First-principles data

Task: estimate the DFT-r2SCAN result for Cu$_{2}$Au$_{2}$Ge (copper gold germanide) (space group C2/m, monoclinic).
Answer: maximum ρλ over the transport axes 16.7 ×10⁻¹⁶ Ω m²